{"compound": "W(110) (clean surface)", "system": "reaction MoCl5 → MoCl4* + Cl* at a full inhibitor layer of octylphosphonic acid (bound by OctPO3H2 → PC8H18O3* + ½ H2; 5.4 per nm²), 1.48 nm² slab cell, gas phase at 10 Pa", "method": "transition-state theory on r2SCAN+rVV10", "remark": "not checked against measurements; an inhibitor lifts off the surface, over an unknown barrier; each molecule is taken to wait as the bound ion; from a constrained structure, not a true saddle; includes a rearrangement of the surface; the adsorbed precursor is ionized, so this holds only at about one per cell; the inhibitors move aside, over an unknown barrier; the top may be a constrained point on the way into the layer; with estimated vibrations", "log10 of net reaction events per site per second at 250 °C, disregarding competing reactions": -9.7, "log10 of net reaction events per site per second at 400 °C, disregarding competing reactions": -6.1, "log10 of net reaction events per site per second at 550 °C, disregarding competing reactions": -5.2}
{"compound": "Cu(111) (clean surface)", "system": "reaction [C5H7O2]* + Ru(tmm)(CO)3 → [C5H7O2]Ru(tmm)(CO)2* + CO (Ru(tmm)(CO)3 = tricarbonyl(trimethylenemethane)ruthenium) at a full inhibitor layer of acetylacetone (enol) (bound by Hacac → C5H7O2* + ½ H2; 2.7 per nm²), 1.48 nm² slab cell, gas phase at 10 Pa", "method": "transition-state theory on optB88-vdW//r2SCAN+rVV10", "remark": "not checked against measurements; from a constrained structure, not a true saddle; the final products' energy is unknown; with estimated vibrations", "log10 of net reaction events per site per second at 150 °C, disregarding competing reactions": -19.1, "log10 of net reaction events per site per second at 250 °C, disregarding competing reactions": -15.7, "log10 of net reaction events per site per second at 350 °C, disregarding competing reactions": -13.3}
{"compound": "amorphous HfO2 film surface with an areal OH density of 6.7/nm²", "system": "reaction HfCl4 → HfCl4* (between the inhibitors) at a full inhibitor layer of pinacolborane (bound by HBpin + H* → BC6H12O2* + H2; 3.3 per nm²), less one molecule per cell,, 1.19 nm² slab cell, gas phase at 10 Pa", "method": "transition-state theory on r2SCAN+rVV10", "remark": "not checked against measurements; from a constrained structure, not a true saddle; one patch of a glass that a learned potential made; the product can fall back, so it assumes a further step that takes 1 s; the top may be a constrained point on the way into the layer; with estimated vibrations", "log10 of net reaction events per site per second at 150 °C, disregarding competing reactions": 4.2, "log10 of net reaction events per site per second at 250 °C, disregarding competing reactions": 3.6, "log10 of net reaction events per site per second at 350 °C, disregarding competing reactions": 1.0}
{"compound": "pristine (100) surface of TiN", "system": "reaction [C2H5S]* + Mo(CO)6 → [C2H5S]Mo(CO)5* + CO at a full inhibitor layer of ethanethiol (bound by EtSH → C2H5S* + ½ H2; 5.0 per nm²), 1.78 nm² slab cell, gas phase at 10 Pa", "method": "transition-state theory on optB88-vdW//r2SCAN+rVV10", "remark": "not checked against measurements; an unconfirmed saddle; its electronic state is in doubt; other bonds change too; with estimated vibrations", "log10 of net reaction events per site per second at 150 °C, disregarding competing reactions": -14.4, "log10 of net reaction events per site per second at 250 °C, disregarding competing reactions": -12.0, "log10 of net reaction events per site per second at 350 °C, disregarding competing reactions": -10.4}